DFT results

At the r2SCAN-D4//ωB97X-D3(BJ) level, the gas-phase ion-pair formation e⁻ + YOBr → YBr⁺ + O⁻ + e⁻ (remark: not checked against measurements) shows a thermodynamic energy threshold E_thr at 0 K of 11.87 eV.
At the B2GP-PLYP-D3(BJ)//ωB97X-D3(BJ) level, the gas-phase dissociative electron attachment e⁻ + Nb(NtBu)Br3 → NbBr3⁻ + NtBu (remark: not checked against measurements; the double hybrid and the other functionals disagree) shows a thermodynamic energy threshold E_thr at 0 K of 3.99 eV.
At the PBE0-D3(BJ)//ωB97X-D3(BJ) level, the gas-phase dissociative ionization e⁻ + SnMe3Ph → SnMe2Ph⁺ + CH3 + 2 e⁻ (remark: not checked against measurements) shows a thermodynamic energy threshold E_thr at 0 K of 8.93 eV.
At the B2GP-PLYP-D3(BJ)//ωB97X-D3(BJ) level, the CHBr + H⁺ + 2e⁻ channel in the electron ionization of gas-phase CH₂Br (remark: not checked against measurements; a ground state's spin is unsure) shows a thermodynamic energy threshold E_thr at 0 K of 17.98 eV.
At the ωB97M-V//ωB97X-D3(BJ) level, the gas-phase dissociative electron attachment e⁻ + AuMe2(PMe3) → AuMe2⁻ + PMe3 (remark: not checked against measurements) shows a thermodynamic energy threshold E_thr at 0 K of -1.60 eV.
According to ωB97M-V//ωB97X-D3(BJ), the gas-phase ion-pair formation e⁻ + W(CO)4(PH3) → W(CO)3(PH3)⁻ + CO⁺ + e⁻ (remark: not checked against measurements) has a thermodynamic energy threshold E_thr at 0 K of 14.65 eV.
At the PBE0-D3(BJ)//ωB97X-D3(BJ) level, the gas-phase ion-pair formation e⁻ + MoO2Cl2(AsH3) → MoO2Cl2⁻ + AsH3⁺ + e⁻ (remark: not checked against measurements) shows a thermodynamic energy threshold E_thr at 0 K of 7.19 eV.
At the CCSD(T)//ωB97X-D3(BJ) level, the gas-phase ion-pair formation e⁻ + ZnCl2(OH2) → ZnCl2⁻ + H2O⁺ + e⁻ (remark: not checked against measurements) shows a thermodynamic energy threshold E_thr at 0 K of 12.09 eV.
According to PBE0-D3(BJ)//ωB97X-D3(BJ), the gas-phase ion-pair formation e⁻ + YCl2I → YCl2⁺ + I⁻ + e⁻ (remark: not checked against measurements) has a thermodynamic energy threshold E_thr at 0 K of 7.44 eV.
At the ωB97M-V//ωB97X-D3(BJ) level, the gas-phase dissociative electron attachment e⁻ + ZnHEt → ZnH + C2H5⁻ (remark: not checked against measurements) shows a thermodynamic energy threshold E_thr at 0 K of 3.10 eV.
According to r2SCAN-D4//ωB97X-D3(BJ), the gas-phase dissociative electron attachment e⁻ + dmp → (CH3)2NCH2CH2CH⁻ + H (parent molecule: 3-dimethylaminopropyl radical) (remark: not checked against measurements) has a thermodynamic energy threshold E_thr at 0 K of 3.94 eV.
At the PBE0-D3(BJ)//ωB97X-D3(BJ) level, the gas-phase dissociative ionization e⁻ + Co(C2Me2)(CO)(NO) → Co(CO)(NO)⁺ + MeC≡CMe + 2 e⁻ (C2Me2: 2-butyne) (remark: not checked against measurements) shows a thermodynamic energy threshold E_thr at 0 K of 9.16 eV.
According to PBE0-D3(BJ)//ωB97X-D3(BJ), the gas-phase dissociative electron attachment e⁻ + Si(iBu)F2 → SiF2⁻ + iBu (remark: not checked against measurements) has a thermodynamic energy threshold E_thr at 0 K of 1.34 eV.
At the B2GP-PLYP-D3(BJ)//ωB97X-D3(BJ) level, the gas-phase DI channel e⁻ + GaH₃(PH₃) → 2e⁻ + GaH₂(PH₃)⁺ + H (remark: not checked against measurements) shows a thermodynamic energy threshold E_thr at 0 K of 9.21 eV.
At the CCSD(T)//ωB97X-D3(BJ) level, the gas-phase dissociative ionization e⁻ + BCl2(NHMe) → BCl(NHMe)⁺ + Cl + 2 e⁻ (remark: not checked against measurements) shows a thermodynamic energy threshold E_thr at 0 K of 11.79 eV.
According to B2GP-PLYP-D3(BJ)//ωB97X-D3(BJ), the gas-phase dissociative ionization e⁻ + GaMe2(iPr) → GaMe(iPr) + CH3⁺ + 2 e⁻ (remark: not checked against measurements) has a thermodynamic energy threshold E_thr at 0 K of 12.92 eV.